DFT results

Crystal & Functional & Remark & Result \\
\hline
lone Fe adatom at a step of V(110) whose edge runs along a close-packed row & r²SCAN+rVV10 & this method missed its lab check on barriers; the adatom is metastable, as it's lower once it enters or rearranges the surface; functionals disagree on its spin & hopping barrier on the upper terrace 0.126 eV; hopping barrier along the step's foot 0.300 eV; barrier for descending the step by a hop, from its upper edge 1.287 eV; Ehrlich-Schwoebel barrier by a hop (descent saddle less terrace saddle) 1.366 eV; barrier for descending the step by exchange, from its upper edge 0.327 eV; Ehrlich-Schwoebel barrier by exchange (descent saddle less terrace saddle) 0.406 eV \\
single titanium adatom at an A-type step, with its square microfacet, on Os(0001) & r²SCAN+rVV10 & this method missed its lab check on barriers & hopping barrier on the upper terrace 0.410 eV; hopping barrier along the step's foot 0.831 eV; Ehrlich-Schwoebel barrier by a hop (descent saddle less terrace saddle) 0.619 eV; Ehrlich-Schwoebel barrier by exchange (descent saddle less terrace saddle) 0.927 eV \\
single copper adatom at an A-type step, with its square microfacet, on Ag(111) & r²SCAN+rVV10 & this method missed its lab check on barriers & hopping barrier on the upper terrace 0.083 eV; hopping barrier along the step's foot 0.403 eV; barrier for descending the step by a hop, from its upper edge 0.515 eV; Ehrlich-Schwoebel barrier by a hop (descent saddle less terrace saddle) 0.440 eV; barrier for descending the step by exchange, from its upper edge 0.244 eV; Ehrlich-Schwoebel barrier by exchange (descent saddle less terrace saddle) 0.168 eV \\
a single Mg adatom at an A step (with a square microfacet) of Hf(0001) & DFT-PBEsol & the same calculation in r2SCAN+rVV10 missed its lab check on barriers & hopping barrier on the upper terrace 0.080 eV; hopping barrier along the step's foot 0.244 eV; barrier for descending the step by a hop, from its upper edge 0.623 eV; Ehrlich-Schwoebel barrier by a hop (descent saddle less terrace saddle) 0.712 eV; barrier for descending the step by exchange, from its upper edge 1.072 eV; Ehrlich-Schwoebel barrier by exchange (descent saddle less terrace saddle) 1.160 eV \\